First-principles data

Q: What does G0W0@r²SCAN give for ScHfTe3 (Imm2) (start: r²SCAN)?
A: The quasiparticle weight Z at the Fermi level by G0W0 from r2SCAN is 0.66, the narrowing of the bands at the Fermi level by G0W0 from r2SCAN is -4 % and the occupied bandwidth by G0W0 from r2SCAN is 6.51 eV.

Q: What does G0W0@r²SCAN give for NbGaSi (Cmcm) (start: r²SCAN)?
A: The quasiparticle weight Z at the Fermi level by G0W0 from r2SCAN is 0.72, the narrowing of the bands at the Fermi level by G0W0 from r2SCAN is 2 % and the occupied bandwidth by G0W0 from r2SCAN is 12.57 eV.

Task: estimate the G0W0@r²SCAN result for KIn3Cl6 (Pmc2_1) (start: r²SCAN).
Answer: quasiparticle weight Z at the Fermi level by G0W0 from r2SCAN 0.60, narrowing of the bands at the Fermi level by G0W0 from r2SCAN -9 % and occupied bandwidth by G0W0 from r2SCAN 1.93 eV

Q: What does G0W0@r²SCAN give for aluminum diboride (P6/mmm) (start: r²SCAN)?
A: The quasiparticle weight Z at the Fermi level by G0W0 from r2SCAN is 0.78, the narrowing of the bands at the Fermi level by G0W0 from r2SCAN is 0.00 % and the occupied bandwidth by G0W0 from r2SCAN is 16.55 eV.